Calculated properties

Compound & Symmetry & Theory & Result \\
\hline
LaYAl$_2$In$_2$ & P$\bar{3}$m1 & DFT (r2SCAN) & density of electronic states g(E) within roughly 0.2 eV on either side of the Fermi level 0.474 states/eV per atom; G$_{Hill}$ 44.92 GPa; Hill Young's modulus E$_H$ 109.7 GPa; c$_{11}$ 140.7 GPa; c$_{12}$ 37.94 GPa; c$_{13}$ 48.01 GPa \\
ordered Hf$_{0.5}$Ti$_{0.5}$WSi$_2$ & Pm & optB88-vdW & density of electronic states g(E) within roughly 0.2 eV on either side of the Fermi level 0.347 states/eV per atom \\